Ni3Ru5 (P3m1, No. 156), copper atom occupying a ruthenium lattice site (site 2 of 5), 20% Cu substitution by r2SCAN-L → degree of spin polarisation around EF -19.02 %, net spin magnetization integrated over the cell 1.127 μB, largest local magnetic moment (spin contribution) 0.517 μB
O6TaTiV2 (R3, No. 146) by r2SCAN+rVV10 → degree of spin polarisation around EF -18.38 %, largest local magnetic moment (spin contribution) 2.127 μB
B4Mn2Ta (Immm, No. 71), gallium atom occupying a boron lattice site (3-fold site), 1/20 substitution by GGA-PBEsol (remark: doubtful: the average over energy may be far from the value at the Fermi level itself, and can even change the other way) → degree of spin polarisation around EF -7.89 %
Zr6InAl (Pm-3), V substituting for Zr, 1 in 24 by HSE → degree of spin polarisation around EF 6.35 %, net spin magnetization integrated over the cell 3.013 μB, largest local magnetic moment (spin contribution) 2.272 μB
Co2FeSi (Fm-3m, No. 225), tungsten atom occupying an iron lattice site, 1/8 substitution by r²SCAN (remark: doubtful) → degree of spin polarisation around EF -5.59 %
Pd5Pt3 (R-3m, No. 166), nickel atom occupying a palladium lattice site (site 3 of 3), 1/20 substitution by r²SCAN (remark: doubtful) → degree of spin polarisation around EF -22.93 %, net spin magnetization integrated over the cell 12.86 μB
gadolinium nickelate (R-3c, No. 167), nitrogen atom occupying an oxygen lattice site, 8.33% N substitution by HSE → degree of spin polarisation around EF 99.99 %, net spin magnetization integrated over the cell 31 μB, largest local magnetic moment (spin contribution) 6.940 μB
Ba2CoCu2O2S2 (I4/mmm, No. 139), neutral copper vacancy, simulation box of 36 atoms by r²SCAN (remark: doubtful) → degree of spin polarisation around EF 1.37 %
Mg2O4V (Fd-3m, No. 227) by r²SCAN → degree of spin polarisation around EF 99.86 %, largest local magnetic moment (spin contribution) 0.813 μB
Al3MnNi2, film with its surfaces parallel to the (110) planes, ~8 Å thick, outermost Al replaced by Zn by HSEsol (remark: doubtful) → degree of spin polarisation around EF -22.76 %
LaNiO4Sr (1 0 0) surface (I4mm, No. 107), 3.8 Å slab by GGA-PBEsol (remark: doubtful) → degree of spin polarisation around EF 6.14 %
CoPt8 (1 0 0) surface (I4/mmm, No. 139), 4.1 Å slab by r²SCAN (remark: doubtful) → degree of spin polarisation around EF -45.94 %
CoRhSnZn (1 1 0) surface (F-43m, No. 216), 6.4 Å slab by HSE (remark: doubtful) → degree of spin polarisation around EF 22.08 %
AuInNi4 (F-43m, No. 216), neutral nickel vacancy, simulation box of 24 atoms by HSE (remark: doubtful) → degree of spin polarisation around EF -25.60 %, net spin magnetization integrated over the cell 8.966 μB
Co3Si (P6_3/mmc, No. 194), lithium atom occupying a silicon lattice site, 16.7% Li substitution by r²SCAN → degree of spin polarisation around EF -62.26 %, largest local magnetic moment (spin contribution) 1.747 μB
Pd5Ti4Zn (P4/mmm, No. 123), nickel atom occupying a palladium lattice site (site 3 of 3), 1/20 substitution by GGA-PBEsol (remark: doubtful) → degree of spin polarisation around EF 0.00 %, net spin magnetization integrated over the cell 1.886 μB
IrRhCoAl3 (P4mm), (110) surface, 4.2 Å film by GGA-PBEsol → degree of spin polarisation around EF -37.75 %, largest local magnetic moment (spin contribution) 0.827 μB
LiCaCoH6, (110) film, about 9 Å thick, with Cl for the outermost H by vdW-DF2 (remark: doubtful) → degree of spin polarisation around EF 36.01 %, largest local magnetic moment (spin contribution) 0.521 μB
Pd13Rh2 (P-1, No. 2) by r²SCAN → degree of spin polarisation around EF -37.95 %, largest local magnetic moment (spin contribution) 1.447 μB
gadolinium trihydride (P-3c1, No. 165), neutral hydrogen vacancy (5-fold site), simulation box of 24 atoms by HSE (remark: doubtful) → degree of spin polarisation around EF 73.24 %
AlFe2Zn (1 0 0) surface (I-4m2, No. 119), 5.4 Å slab by r2SCAN+rVV10 (remark: doubtful) → degree of spin polarisation around EF -34.72 %
GdGe2Pt2 (1 0 0) surface (P4/nmm, No. 129), 6.4 Å slab by GGA-PBEsol (remark: doubtful) → degree of spin polarisation around EF -26.60 %
Al4GdGe2Ni (R-3m, No. 166), silicon atom occupying a germanium lattice site, 1/8 substitution by GGA-PBEsol (remark: doubtful) → degree of spin polarisation around EF -8.94 %
GaMnSn, film with its surfaces parallel to the (001) planes, ~12 Å thick, outermost Sn replaced by Zn by GGA-PBEsol (remark: doubtful) → degree of spin polarisation around EF -3.88 %
MnAu5Cu (P4/mmm) by MS-PBEl (remark: doubtful) → degree of spin polarisation around EF -6.92 %
cubic F6FeZr, neutral zirconium vacancy, simulation box of 32 atoms by r²SCAN → degree of spin polarisation around EF -6.32 %, largest local magnetic moment (spin contribution) 4.088 μB
Mn3Rh, film with its surfaces parallel to the (111) planes, ~8 Å thick, outermost Mn replaced by Fe by HSE → degree of spin polarisation around EF -47.86 %, largest local magnetic moment (spin contribution) 3.824 μB
Co5Ir2 (0 0 1) surface (C2/m, No. 12), 16.8 Å slab by GGA-PBEsol → degree of spin polarisation around EF -9.08 %, largest local magnetic moment (spin contribution) 1.694 μB
MnTe6Ti2, arsenic atom occupying a tellurium lattice site (next to 2 Mn and 1 Ti) in a sheet, 1/18 substitution by mBEEF (remark: doubtful) → degree of spin polarisation around EF 34.99 %, net spin magnetization integrated over the cell 9.639 μB
CoGaIrSc (F-43m, No. 216), zirconium atom occupying a scandium lattice site, 1/8 substitution by r²SCAN (remark: doubtful) → degree of spin polarisation around EF 10.86 %, net spin magnetization integrated over the cell 2.885 μB
CoIr2Sc3 (P-3m1, No. 164) by HSE (remark: doubtful: the average over energy may be far from the value at the Fermi level itself, and can even change the other way) → degree of spin polarisation around EF 3.98 %
gadolinium tritelluride, bromine atom occupying a tellurium lattice site (6-fold site) in a sheet, 1/24 substitution by GGA-PBEsol (remark: doubtful) → degree of spin polarisation around EF -10.70 %